## reaction AlCpCl2* → AlCpCl* + Cl* on Al/Cu-terminated θ-CuAl2(101)
harmonic transition-state theory on rev-vdW-DF2 results
remark: this method missed its lab check on barriers
log10 of the forward rate coefficient in s⁻¹ at 200 °C: 12.1
log10 of the forward rate coefficient in s⁻¹ at 300 °C: 12.2
log10 of the forward rate coefficient in s⁻¹ at 400 °C: 12.4
log10(k<sub>rev</sub>/s⁻¹) at 300 °C, per site at unit coverages: 12.1
log10 γ at 300 °C, γ = reaction probability per gas-surface collision: 0.0

## β-Si<sub>3</sub>N<sub>4</sub>(10-10) covered with NH<sub>2</sub> (4.5 nm⁻²) and NH (4.5 nm⁻²), band of the scissor of NH2 bonded to Hf and Si (mixed with the scissor of NH2 bonded to Si; one mode per cell) at the reacting site after the step N-H* + HfCl4 → N-HfCl3* + HCl, 1.3 nm² supercell
r2SCAN+rVV10 results
remark: the product may have lower forms
contribution of the assigned motion to the band: 49 %

## CCHCHCHCC adsorbed on Rh(100)
rev-vdW-DF2 results
net Bader charge of the adsorbate: -0.84 e
adsorption-induced work function change at a coverage of one adsorbate per 1.16 nm²: -0.53 eV
highest unscaled harmonic adsorbate frequency ω<sub>max</sub>: 3074 cm⁻¹

## rhombohedral indium gallium zinc oxide (ZnInGaO<sub>4</sub>) in #160, point defect Sb<sub>Zn</sub>, ordered configuration, +2 charge state, spin moment 1 μ<sub>B</sub>, carrier scattering excluded, defect density 1e20 cm⁻³
HSE06 (partly with r2SCAN force constants) + T-matrix and Boltzmann transport results
remark: the same calculation in r2SCAN missed its lab check on dopants that give free carriers; the defect's scattering is probably a little low; leaves out scattering by the defect's spin or reorientation; the real, disordered material conducts heat much less well
avg. phonon-defect relaxation rate 1/τ<sub>def</sub> (f = 0.5 THz): 0.61 ns⁻¹
avg. phonon-defect relaxation rate 1/τ<sub>def</sub> (f = 1 THz): 24 ns⁻¹
avg. phonon-defect relaxation rate 1/τ<sub>def</sub> (f = 1.5 THz): 360 ns⁻¹
avg. phonon-defect relaxation rate 1/τ<sub>def</sub> (f = 2 THz): 170 ns⁻¹
avg. phonon-defect relaxation rate 1/τ<sub>def</sub> (f = 3 THz): 67 ns⁻¹
avg. phonon-defect relaxation rate 1/τ<sub>def</sub> (f = 4 THz): 76 ns⁻¹

## a-InGaZnO (In:Ga:Zn = 3:2:1), O atom (bonded to 2 In and 1 Ga; to 2 In and 2 Ga without the defect; 3.05 Å from the defect) at an O vacancy (charge 0; the missing O was bonded to 1 In, 2 Ga and 1 Zn; nearest metals Ga at 1.8 Å, In at 1.8 Å, Zn at 2.5 Å, Ga at 2.5 Å and Ga at 3.5 Å)
r²SCAN results
remark: not checked against measurements; a learned potential made the glass; with the core hole its sign may differ
O 1s BE shift (initial state only) vs. mean O BE of the defect-free film: -0.13 eV
initial-state O 1s core-level binding energy shift relative to the same atom in the defect-free structure: 0.07 eV

## N vacancy near the interface of SiO2 on Si3N4 (model 2), interface 2, depth 2.2 Å into a-Si<sub>3</sub>N<sub>4</sub>, 3 silicon neighbors
HSE results
remark: one site in one model; a metastable level; the glass itself may hold the carrier; the defect moves or rebonds away from this site; this method missed its lab check; includes rebonding
unrelaxed trap level (-3 → -2, initial-state geometry) above the valence band top of amorphous Si<sub>3</sub>N<sub>4</sub>: 2.92 eV
E<sub>relax</sub> after vertical transition (-3 → -2): 1.10 eV
ΔQ (-2/-3): 14.6 amu^½ Å

## SiHCl<sub>3</sub>(ads) → SiHCl<sub>2</sub>(ads) + Cl(ads) on Si-terminated IrSi(011), axes b < a < c, at an F precoverage of 5.1 nm⁻², 1.57 nm² surface supercell
rev-vdW-DF2 results
remark: this method missed its lab check on clean surfaces' barriers; the saddle has no imaginary mode on a rigid slab; the clean surface's value is doubtful; the saddle is mainly another motion than the bond's breaking; it binds differently on the clean surface
coverage-induced shift of the transition-state energy from its clean-surface value, both relative to the gas phase: 0.82 eV

## oxygen vacancy near the interface of germanium (001) with GeO<sub>2</sub>, 0.4 Å deep in a-GeO<sub>2</sub>, measured from interface 1
HSE results
remark: one site in one model; a metastable level; this method missed its lab check
E<sub>t</sub> − E<sub>v</sub> (-1/-2), Ge: 0.56 eV

## Ir atom inserted into amorphous InGaZnO<sub>4</sub>, charge -1 e, most stable site in each amorphous cell, cell-averaged
r²SCAN results
remark: a learned potential made the glass; charge or spin leaves the guest in some cells
Q<sub>B</sub>(Ir): 0.40 e
total spin moment M<sub>tot</sub>: 0.7 Bohr magnetons

## fourth transition state in the aqueous cleavage of the Ge-O bond of Ge(OH)2F-OSiH3 (a cluster model of SiGe's oxide) by OH⁻, 3 further explicit waters, etchant at 1 mol/L, associative path; at this point: Ge-O breaks
B3LYP-D4/C-PCM results
germanium–oxygen separation along the bond to the leaving group: 2.775 Å
absolute value of the imaginary frequency: 90 cm⁻¹

## NH-decorated O vacancy near the interface of amorphous Al<sub>2</sub>O<sub>3</sub> on a β-Ga<sub>2</sub>O<sub>3</sub>(-201) substrate, 1.1 Å deep in a-Al<sub>2</sub>O<sub>3</sub>, measured from interface 1
HISS results
remark: one site in one model; a lower structure may be missing; the passivant doesn't stay bonded at the defect; includes a wider rearrangement of the stack; not checked against measurements
binding energy (positive if bound) relative to a free NH radical (Fermi level at the VBM of β-Ga2O3): 9.05 eV

## diamond-cubic germanium in #227, C<sub>Ge</sub>-S<sub>Ge</sub> pair, exp. lattice, q = 0, C3v
HSE results
⟨d(C–Ge)⟩ (defect C, 3 neighbors, 64-site cell, 1 k-point): 1.934 Å
⟨d(S–Ge)⟩ (defect S, 3 neighbors, 64-site cell, 1 k-point): 2.395 Å

## a 6-atom Al cluster on θ-TaN(0001), with a full layer of NH in the places of the next N, unreacted with the surface
RPBE results
remark: the same calculation in r2SCAN+rVV10 missed its lab check; rests on an intact structure that is metastable against reacting with the surface; the flat form may be barely stable, or a saddle; an idealized termination
energy difference between heaped or upright and flat-lying structures (former minus latter): -3.81 eV

## diamond(111), with one H on each top C atom, after adsorbing 18.3 O per nm², reaction H2O(g) → O(surface) + H2(g), surface unit cell of 0.88 nm²
rev-vdW-DF2//r2SCAN+rVV10 results
remark: r2SCAN+rVV10 missed its lab check on metals
integral reaction energy at this coverage, averaged from zero coverage: 0.96 eV

## hexagonal zinc oxide (ZnO) in #186, Zn vacancy at the perfect basal screw dislocation, Burgers vector 1/3⟨11-20⟩, line along ⟨11-20⟩, core structure: shuffle set, in the middle of a six-membered ring, one defect per 12.9 Å of line
dielectric-dependent r2SCAN hybrid on r2SCAN geometries results
remark: the same calculation in r2SCAN missed its lab check in Si
segregation energy to the dislocation for charge state -2, sign chosen so that positive means attraction: 1.02 eV

## amorphous SiO<sub>2</sub> with 4.1 OH/nm², band of the Si-O stretch of OH bonded to Ru and Si (mixed with the Si-O stretch of OH bonded to Si; one mode per cell) at the reacting site before the step O-H* + O-Ru(C5H5)* → (O)2Ru* + CpH (earlier: RuCp2 binds at O-H and loses Cp as CpH), 1.5 nm² supercell
GGA-PBEsol results
remark: one small patch, and a learned potential made the glass
mean internuclear distance r of the bonds taking part in the stretch: 1.647 Å